Computed values

Sr3Cu2O5 (#71) was studied in r²SCAN+U, where its E_f equals -2.2 eV per atom.
Within r2SCAN, tetragonal perovskite SrNbO3 (#140) is found to have an E_f of -3.1 eV per atom.
Within r²SCAN+U, Lu2MoO6 (#150) is found to have an E_f of -3.1 eV per atom.
Within r²SCAN+rVV10, OsW2Te4 (#12) is found to have an E_f of 0.3 eV per atom.
Within r2SCAN, Bi3O3S (#148) is found to have an E_f of -0.9 eV per atom.
Within r2SCAN, Ta2WAu3 (#123) is found to have an E_f of -0.1 eV per atom.
Within r2SCAN, Bi2Si2O7 (#2) is found to have an E_f of -2.2 eV per atom.
Within r²SCANh, BaAu2O4 (#88) is found to have an E_f of -1.2 eV per atom.
Sr3Cd2O5 (#166) was studied in r2SCAN, where its E_f equals -2.3 eV per atom.
Within r2SCAN, HfNbCu (#129) is found to have an E_f of -0.1 eV per atom.
Within r2SCAN, La3TaV2O12 (#15) is found to have an E_f of -3.3 eV per atom.
La6CuCd2 (#189) was studied in PBEsol, where its E_f equals -0.2 eV per atom.